Simulation summary

formula	system	method	remark	minimum energy thermochemically required for the reaction at 0 K [eV]
H-atom loss on electron ionization of gaseous C2H5 (products: C2H4⁺ + H + 2 e⁻)	parent molecule: ethyl radical	CCSD(T)//ωB97X-D3(BJ)	not checked against measurements	11.96
gas-phase dissociative electron attachment e⁻ + GaH2(NHMe) → GaH2 + NHMe⁻	-	ωB97M-V//ωB97X-D3(BJ)	not checked against measurements	3.27
dissociative ionization of gaseous LaCl3(NH3) into LaCl2(NH3) + Cl⁺ + 2 e⁻ by electron impact	-	PBE0-D3(BJ)//ωB97X-D3(BJ)	not checked against measurements	18.46
gas-phase dissociative electron attachment e⁻ + (SiMe2OMe)2O → (CH3)2SiOSi(CH3)2OCH3 + OCH3⁻	parent molecule: 1,3-dimethoxytetramethyldisiloxane	B2GP-PLYP-D3(BJ)//ωB97X-D3(BJ)	not checked against measurements	3.71
dissociative attachment of a free electron to WF(OH) (gas phase, products W(OH)⁻ and F)	-	ωB97M-V//ωB97X-D3(BJ)	not checked against measurements; a ground state's spin is unsure	5.57
polar dissociation of an isolated VOBr3 molecule to VBr3⁺ and O⁻ by electron impact	-	r²SCAN-D4//ωB97X-D3(BJ)	not checked against measurements	13.18
gas-phase dissociative electron attachment e⁻ + AlMe3(py) → AlMe2(py)⁻ + CH3	py: pyridine	r²SCAN-D4//ωB97X-D3(BJ)	not checked against measurements; a ground state's spin is unsure	2.35
gas-phase dissociative ionization e⁻ + Al(allyl)3 → Al(allyl)2 + allyl⁺ + 2 e⁻	-	r²SCAN-D4//ωB97X-D3(BJ)	not checked against measurements	10.62
polar dissociation of an isolated MnH(CO)2 molecule to Mn(CO)2⁺ and H⁻ by electron impact	-	PBE0-D3(BJ)//ωB97X-D3(BJ)	not checked against measurements; a ground state's spin is unsure	8.34
the gas-phase ion-pair formation e⁻ + MgCp → Mg⁺ + Cp⁻ + e⁻	-	r²SCAN-D4//ωB97X-D3(BJ)	not checked against measurements	7.82
gas-phase ion-pair formation e⁻ + GeMe3(StBu) → GeMe2(StBu)⁺ + CH3⁻ + e⁻	-	PBE0-D3(BJ)//ωB97X-D3(BJ)	not checked against measurements	9.23
gas-phase dissociative ionization e⁻ + SiCpCl2 → SiCpCl + Cl⁺ + 2 e⁻	-	CCSD(T)//ωB97X-D3(BJ)	not checked against measurements	15.45
electron-impact dissociative attachment of InH2Br gas forming InH2 and Br⁻	-	r²SCAN-D4//ωB97X-D3(BJ)	not checked against measurements	0.35
gas-phase dissociative ionization e⁻ + Nb(NtBu) → Nb⁺ + NtBu + 2 e⁻	-	B2GP-PLYP-D3(BJ)//ωB97X-D3(BJ)	not checked against measurements; an atom's spin-orbit lowering may be too small	12.25
the gas-phase dissociative electron attachment e⁻ + InMe2(OtBu) → InMe(OtBu) + CH3⁻	-	ωB97M-V//ωB97X-D3(BJ)	not checked against measurements	2.62
dissociative attachment of a free electron to CoBr(CO) (gas phase, products Co(CO)⁻ and Br)	-	ωB97M-V//ωB97X-D3(BJ)	not checked against measurements; unsure, as CCSD(T) disagrees; spin-contaminated	3.48